Simulation summary

Q: What does DFT (LDA) give for magnesium- and zirconium-codoped wurtzite AlN, with 12.5% and 12.5% of cation sites occupied, respectively (σ = 0, monodomain, single SQS configuration, Al₃₆Mg₆Zr₆N₄₈) (remark: not checked against measurements)?
A: The piezoelectric stress coefficient e33 is 2.70 C/m2, the piezoelectric stress coefficient e31 is -0.83 C/m2, the piezoelectric stress coefficient e15 is -0.32 C/m2 and the e31,eff of a substrate-clamped thin film is -2.29 C/m2.

Q: What does DFT-HSE06 give for zinc- and silicon-codoped wurtzite Al₀.₆₇Sc₀.₃₃N, with 8.33% and 8.33% of cation sites occupied, respectively (σ = 0, monodomain, single SQS configuration, Al₂₄Sc₁₆Si₄Zn₄N₄₈) (remark: not checked against measurements)?
A: The piezoelectric stress coefficient e33 is 2.48 C/m2, the piezoelectric stress coefficient e31 is -0.69 C/m2, the piezoelectric stress coefficient e15 is -0.26 C/m2 and the e31,eff of a substrate-clamped thin film is -2.25 C/m2.

Task: estimate the DFT (LDA) result for Pca2₁ Hf₀.₅Zr₀.₅O₂ with 18.8% Er on cation sites, compensated by vacancies on 4.69% of O sites (zero stress, single Hf₁₃Zr₁₃Er₆O₆₁ SQS, single domain, axis 1 ∥ long axis, axis 3 ∥ P (fluorite reference)) (remark: not checked against measurements; the polar phase is strongly distorted; a more distorted form of the stress-free polar phase is lower; functionals disagree widely).
Answer: piezoelectric stress coefficient e33 0.25 C/m2

Q: What does DFT-PBEsol give for wurtzite BeO with Mg on 16.7% of the cation sites (stress-free, one quasi-random Be40Mg8O48 cell, single domain) (remark: not checked against measurements)?
A: The piezoelectric stress coefficient e33 is 1.04 C/m2, the piezoelectric stress coefficient e31 is -0.44 C/m2, the piezoelectric stress coefficient e15 is -0.18 C/m2 and the e31,eff of a substrate-clamped thin film is -0.78 C/m2.